Compound	Space group	Theory	Cell volume per atom [Å³/atom]
CdNbAu2	P4/mmm	DFT-PBEsol	18